Task: estimate the PBEsol result for In4GaN4Sb [#160].
Answer: formation energy 0.01 eV/atom

Task: estimate the r²SCAN result for Sr2Au3Si [#166].
Answer: formation energy -0.55 eV/atom

Q: What does PET-OMat-S (machine-learned potential) give for In3P2As [P-4m2]?
A: The formation energy is -0.23 eV/atom.

Task: estimate the MACE-MPA-0 (machine-learned potential) result for ScPtCuZn [#216].
Answer: formation energy -0.62 eV/atom

Task: estimate the vdW-DF2 result for GaAl2B2N5 [#160] (remark: doubtful: it includes the strain energy of another functional's geometry).
Answer: formation energy -1.03 eV/atom

Q: What does PET-MAD-S 1.6 (machine-learned potential) give for Ag2BiGaSe4 [I-4]?
A: The formation energy is -0.35 eV/atom.

Task: estimate the BEEF-vdW result for AlB4N5 [#82].
Answer: formation energy -1.03 eV/atom

Q: What does optB86b-vdW give for LaAu4 [I4/mmm] (remark: doubtful: it includes the strain energy of another functional's geometry)?
A: The formation energy is -0.59 eV/atom.